Relaxed structures from a DFT study of these cases:
- bulk polar (Pca21) ZrO2; stress-free
- bulk hcp Ru; stress-free
- a shorted capacitor of polar (Pca21) ZrO2 (111) between Ru(0001) electrodes; 6 cation planes thick, hcp Ru strained to fit the film, abrupt single-domain model

They can include metastable forms, forms that only their symmetry keeps from distorting, and reference structures, such as a clean host or a free molecule. Many lattices were held, and may come from another functional. Learned potentials proposed many of the starting structures, and made any amorphous part.

A periodic stack of film and electrode (44 O, 42 Ru and 24 Zr atoms), relaxed in r2SCAN+rVV10 with its third lattice vector free:
110
Lattice="-3.5037 6.2559 0 -7.3049 0 0 0.5852 3.4756 30.462" pbc="T T T"
Zr -8.989 3.235 0.123
O -3.569 2.007 0.486
O -9.062 5.444 0.929
O -6.938 2.92 0.95
O -0.643 0.42 1.716
O -4.612 3.796 1.927
O -6.847 6.272 2.08
O -1.856 3.232 2.246
Zr -3.571 2.072 2.74
O -5.506 1.179 2.835
Zr -7.309 2.122 2.868
Zr -8.705 5.311 2.972
Zr -5.182 5.374 3.065
O -6.992 4.137 3.506
O -1.74 1.251 3.829
O -3.21 5.119 3.896
O -4.107 2.571 4.658
O -8.114 5.874 4.979
O -6.864 2.155 5.098
O -5.362 5.367 5.217
Zr -7.039 4.181 5.745
O -1.707 3.32 5.754
Zr -3.506 4.26 5.838
Zr -1.404 1.186 5.909
Zr -5.173 1.267 6.013
O -3.194 6.272 6.465
O -5.216 3.382 6.799
O -3.204 1.001 6.858
O -7.595 4.674 7.655
O -0.822 1.752 7.935
O -3.051 4.282 8.061
O -5.358 1.244 8.163
O -5.206 5.442 8.719
Zr -3.236 6.318 8.702
Zr -7.008 6.387 8.795
Zr -4.906 3.32 8.889
Zr -1.367 3.392 8.988
O -3.197 2.141 9.445
O -6.702 3.108 9.835
O -8.725 5.531 9.766
O -3.786 6.804 10.611
O -4.29 3.884 10.906
O -6.566 6.394 11.002
O -1.564 3.384 11.144
Zr -3.226 2.165 11.661
O -5.2 1.365 11.798
Zr -7.055 2.248 11.78
Zr -8.398 5.451 11.85
Zr -4.875 5.498 11.958
O -6.702 4.247 12.403
O -4.983 7.616 12.702
O -2.865 5.356 12.852
O -3.663 2.735 13.631
O -7.717 6.064 13.82
O -6.748 2.277 14.02
O -5.046 5.422 14.085
Zr -6.799 4.389 14.72
Zr -8.439 7.725 14.725
Zr -3.248 4.408 14.836
Zr -4.637 7.417 14.844
Ru -4.411 3.415 17.048
Ru -1.574 4.329 16.982
Ru -6.916 2.574 17.12
Ru -3.645 6.185 17.063
Ru -5.816 7.957 17.084
Ru -6.352 5.281 17.154
Ru -8.391 7.025 17.187
Ru -1.205 2.855 19.168
Ru -5.87 3.758 19.196
Ru -3.226 4.633 19.156
Ru -7.924 5.519 19.214
Ru -5.26 6.439 19.181
Ru -2.647 7.326 19.211
Ru -7.326 8.221 19.217
Ru -6.951 2.563 21.261
Ru -4.303 3.466 21.262
Ru -1.683 4.338 21.261
Ru -6.347 5.25 21.268
Ru -3.715 6.125 21.259
Ru -8.4 7.028 21.267
Ru -5.756 7.931 21.272
Ru -1.18 2.859 23.417
Ru -5.873 3.736 23.392
Ru -3.224 4.639 23.398
Ru -7.933 5.535 23.399
Ru -5.281 6.425 23.382
Ru -2.647 7.334 23.398
Ru -7.333 8.2 23.404
Ru -4.294 3.462 25.475
Ru -1.683 4.336 25.54
Ru -6.364 5.243 25.473
Ru -3.719 6.139 25.476
Ru -8.423 7.01 25.53
Ru -5.743 7.911 25.502
Ru -3.136 8.819 25.56
Ru -5.766 3.838 27.512
Ru -3.231 4.607 27.502
Ru -7.904 5.467 27.539
Ru -5.255 6.426 27.466
Ru -7.301 8.184 27.472
Ru -2.701 7.31 27.588
Ru -4.772 9.072 27.619
O -7.279 7.959 29.443
O -5.079 4.535 29.593
O -0.508 5.091 29.583
O -2.736 7.673 29.694
O -4.919 8.831 29.997
Zr -4.636 6.663 30.301
Zr -2.957 9.686 30.306
Zr -3.282 3.465 30.365

A periodic stack of film and electrode (44 O, 42 Ru and 24 Zr atoms), relaxed in r2SCAN+rVV10 with its third lattice vector free:
110
Lattice="-3.5037 6.2559 0 -7.3049 0 0 1.2812 -1.2877 30.3878" pbc="T T T"
Zr -8.86 3.2 0.055
O -3.363 2.02 0.552
O -8.897 5.357 0.766
O -6.947 2.94 0.867
O -0.583 0.489 1.68
O -4.488 3.823 1.948
O -3.264 0.035 2.153
O -9.064 3.286 2.29
O -5.42 1.213 2.678
Zr -3.433 2.088 2.804
Zr -7.24 2.132 2.893
Zr -8.597 5.326 2.983
Zr -5.086 5.407 3.1
O -6.869 4.141 3.483
O -1.645 1.259 3.843
O -3.115 5.188 3.886
O -4.042 2.596 4.653
O -8.01 5.907 4.925
O -6.766 2.149 5.068
O -5.267 5.382 5.232
O -8.921 3.34 5.698
Zr -6.952 4.185 5.754
Zr -3.421 4.274 5.864
Zr -1.309 1.2 5.954
Zr -5.089 1.272 6.053
O -6.881 0.024 6.462
O -3.125 1.037 6.845
O -5.147 3.375 6.786
O -7.532 4.712 7.622
O -7.998 1.797 7.896
O -2.962 4.278 8.024
O -5.266 1.25 8.187
O -5.118 5.479 8.618
Zr -6.956 0.061 8.727
Zr -3.426 0.135 8.828
Zr -4.815 3.339 8.899
Zr -8.589 3.408 9.01
O -3.081 2.149 9.419
O -6.618 3.175 9.82
O -8.658 5.505 9.76
O -0.256 0.603 10.58
O -4.163 3.978 10.799
O -2.962 0.116 10.98
O -8.756 3.393 11.156
O -5.117 1.335 11.59
Zr -3.154 2.191 11.642
Zr -6.938 2.252 11.776
Zr -8.295 5.446 11.878
Zr -4.775 5.515 12.007
O -6.533 4.264 12.417
O -1.398 1.379 12.714
O -2.805 5.406 12.803
O -3.854 2.892 13.376
O -4.075 -0.147 13.784
O -6.527 2.218 13.921
O -4.937 5.565 14.204
O -8.57 3.587 14.406
Zr -6.668 4.323 14.659
Zr -3.139 4.324 14.742
Zr -0.966 1.344 14.81
Zr -4.815 1.397 14.844
O -6.476 0.141 15.417
O -2.867 1.752 15.475
O -4.941 3.439 15.543
Ru -5.835 0.439 17.46
Ru -3.011 1.427 17.505
Ru -7.226 4.983 17.535
Ru -1.047 -0.364 17.576
Ru -7.776 2.369 17.552
Ru -5.148 3.272 17.555
Ru -2.447 4.108 17.606
Ru -4.666 1.696 19.523
Ru -2.616 -0.085 19.568
Ru -7.281 0.827 19.575
Ru -2.018 2.587 19.598
Ru -6.711 3.515 19.602
Ru -4.062 4.385 19.595
Ru -8.737 5.291 19.605
Ru -1.056 -0.373 21.679
Ru -5.722 0.537 21.674
Ru -3.112 1.411 21.667
Ru -7.772 2.311 21.681
Ru -5.134 3.191 21.678
Ru -2.516 4.093 21.684
Ru -7.186 4.998 21.695
Ru -5.253 -0.987 23.811
Ru -2.597 -0.068 23.809
Ru -7.309 0.816 23.806
Ru -4.644 1.714 23.807
Ru -2.025 2.611 23.821
Ru -6.704 3.481 23.812
Ru -4.07 4.387 23.822
Ru -5.743 0.523 25.837
Ru -1.061 -0.373 25.932
Ru -3.093 1.429 25.887
Ru -7.785 2.291 25.916
Ru -5.151 3.202 25.897
Ru -2.505 4.094 25.933
Ru -7.183 4.987 25.873
Ru -5.18 -0.899 27.935
Ru -2.673 -0.082 27.947
Ru -4.719 1.679 27.894
Ru 0.048 0.754 28.004
Ru -1.999 2.6 28.039
Ru -6.715 3.452 27.972
Ru -4.116 4.34 28.012
O -4.113 3.974 30.187
Zr -2.377 -1.284 30.34
Zr -2.148 4.681 30.283
Zr -3.811 1.856 30.38
